DFT results

formula, symmetry, system, functional, result
FeVS2Te2, -, 2D sheet, MS2, net spin moment 0.05 μ_B/atom
tetragonal CsPbF3, #140, -, PBE, ΔE relative to Pm-3m -4.41 meV per atom
trigonal KAgBr2, #164, -, PET-MAD-S 1.6 (machine-learned potential), single-crystal elastic constant C44 9.39 GPa; VRH Poisson's ratio 0.351; longitudinal sound velocity v_l (polycrystalline) 2.951 km s⁻¹; transverse sound velocity v_t of the polycrystalline aggregate 1.414 km s⁻¹; Θ_D (elastic) 153.5 K
BaLi2Se2, I4/mmm, -, WC, atomic volume 22.7 Å³/atom
tetragonal Ta2S5, #139, under 3 GPa pressure, PBEsol, density of states within about 0.2 eV of the Fermi energy 0.401 states/eV per atom; enthalpy relative to the Cmmm phase 331.8 meV per atom
cubic Sn3SiGe4, #215, -, MACE-MPA-0 (machine-learned potential), formation energy 0.06 eV atom⁻¹
hexagonal Cs2KMn2F9, #194, -, PBE+U, cell length a 6.235 Å; unit-cell parameter c 15.59 Å
tetragonal Co5Ge2Si3, #123, -, PBE, density of states within about 0.2 eV of the Fermi energy 0.506 states/eV per atom; electron spin polarization in an energy window around E_F -24.98 %; maximum local spin moment 0.705 μB